Crystal & System & Functional & Shortest Hf-Pt bond length between adsorbate and surface [angstrom] \\
\hline
Hf(NEtMe)4 adsorbed on bare Pt(111) & 0.60 intact molecules per nm² & vdW-DF2 & 2.94 \\